Calculated properties

HSE (33% exact exchange) defect energies in mass action run on GaSb, doped with 10^19 cm⁻³ Zn, grown at 450 °C with anion share 0.5 (remark: in holes, at the solubility limit) finished: log10 of the doping limit per cm³ = 20.30
r2SCAN+rVV10 run on TaReO6 [Cm], (010) surface finished: surface energy = 0.97 J/m2
r2SCAN+rVV10 run on NiSe2 (nickel diselenide) [Fd-3m] finished: bulk modulus = 51 GPa, shear modulus = 21 GPa, Young's modulus = 54 GPa
an estimate of Eu²⁺'s light (r2SCAN+U ΔSCF and a learned potential's force constants) run on Ca(N3)2 [Fddd] finished: estimated Stokes shift of Eu²⁺ = 0.77 eV, estimated width of Eu²⁺'s emission band at 300 K = 363 meV
the study of doping limits (r2SCAN, against HSE06's band edges) run on rocksalt strontium monoselenide [Fm-3m] finished: p-type doping limit above the valence-band top = -0.53 eV, n-type doping limit below the conduction-band bottom = -1.35 eV
Our DFT code (r2SCAN) run on InP:Mg ([Mg] = 10^18.4 cm⁻³, growth temperature 735 °C, anion share 1) (remark: in holes, at the solubility limit) finished: log10 of the doping limit per cm³ = 17.20
r2SCAN+rVV10 run on Se2 Tl1 Zr1 [P-3m1] finished: formation energy = -1.22 eV/atom
r²SCAN run on Cd2 K10 O7 [P-1] finished: theoretical band gap = 1.52 eV
r²SCAN run on Ni2 Pb1 Sb1 Tb2 [P-4m2] finished: formation energy = -0.75 eV/atom
r2SCAN+rVV10, with faces that a learned potential relaxed and DFT didn't run on Sc4C2PI [R-3m] finished: formation energy of a 5 nm particle, from slabs that a learned potential relaxed and DFT didn't = -0.929 eV per atom
r²SCAN run on Ag [Fm-3m], (111) surface finished: surface energy = 0.91 J/m2 [experimental value: Ag (Fm-3m): mean surface energy = 1.14 J/m²]
HSE06 run on LiAlS2 (lithium aluminum disulfide) [P1] finished: theoretical band gap = 4.24 eV
PBEsol run on In in a dilute Ag–In alloy at 425 °C and +0.7 GPa (remark: positive pressure is hydrostatic tension) finished: solute-vacancy binding energy = 0.0979 eV, exchange barrier = 0.472 eV, attempt frequency = 1.95 THz
r²SCAN run on Ba4 Li3 P2 Rh1 [R3m] finished: volume = 29.9 Å³/atom
r2SCAN+rVV10 run on I6 Li2 Zr1 [R-3] finished: volume = 34.0 Å³/atom
r2SCAN+D4 run on Al1 I1 Sb1 Zn1 [P-3m1] finished: exfoliation energy = 9.6 meV/Å²
r2SCAN+U run on KMnO4 [Pnma] finished: formation energy = -1.36 eV/atom [experimental value: formation enthalpy = -1.446 eV/atom (298.15 K)]
r²SCAN run on Chevrel-phase ErMo6Se8 finished: elongation of the equilibrium shape = 1.19, flatness of the equilibrium shape = 1, share of the equilibrium shape on its main form of face = 71 %, mean surface energy of the equilibrium shape = 0.41 J/m², formation energy of a 5 nm particle = -0.757 eV per atom, sphericity of the equilibrium shape = 0.87
VASP (PBEsol with hybrid band edges) run on CdTe with 35% CdSe, doped with 10^18.8 cm⁻³ P, grown at 1000 °C with anion share 0.5 (remark: in holes, at the solubility limit) finished: log10 of the doping limit per cm³ = 16.43
r²SCAN run on Cl2 Hg3 Te2 [I213] finished: density = 7.28 g/cm³, energy above competing phases = -47 meV/atom, cohesive energy = 1.75 eV/atom [experimental value: density = 7.12 g/cm³ (powder)]
r2SCAN+rVV10 run on Li3LuI6 [C2/m], Te on I's site finished: room-temperature width of the emission band = 0.47 eV, defect's Huang-Rhys factor = 32.1
PBE with harmonic solubility and trapping run on D in Ir with 220 ppm Ru at 530 °C finished: log10 of the apparent Sieverts' constant in mol/(m³ Pa^½) = -6.20
r2SCAN+rVV10 run on Ge1 S6 Sn2 [P-31m], (0001)-oriented surface, against: Si finished: semilocal ionisation energy = 6.93 eV, semilocal electron affinity = 5.41 eV
r²SCAN run on Pr3Pd6Ga2 [Fmm2] finished: density = 8.91 g/cm³, energy above competing phases = 44 meV/atom, states at Fermi level = 0.53 per eV per atom
HSE06 run on HfSnS4 [P-3m1] finished: theoretical least direct gap = 2.55 eV
r²SCAN run on zircon-type scandium orthoarsenate [I41/amd] finished: volume = 11.5 Å³/atom
HSE06 run on wurtzite copper monoiodide finished: theoretical band gap = 2.76 eV [experimental value: CuI (sphalerite, F-43m): band gap = 3.06 eV (298 K)]
HSE06, with the vacuum from r2SCAN+rVV10 run on GaSbO4 (gallium antimonate) [Cmmm], (010)-oriented surface finished: ionisation energy by HSE06 = 9.09 eV, electron affinity by HSE06 at the most stable face = 6.41 eV
PBEsol run on LuGa2 [Imma] finished: magnetic moment = 0.00 μB/atom
r²SCAN run on H2 Na1 O4 V1 [Pnma] finished: electronic permittivity by r2SCAN = 2.51
RPBE run on Ge2 Ni2 Th1 [I4/mmm], (103)-oriented surface finished: adsorption energy of H by RPBE = 0.01 eV
PBE run on Y2AlGe [Amm2] finished: density = 4.81 g/cm³, energy above competing phases = 13 meV/atom, cohesive energy = 4.62 eV/atom, states at Fermi level = 0.70 per eV per atom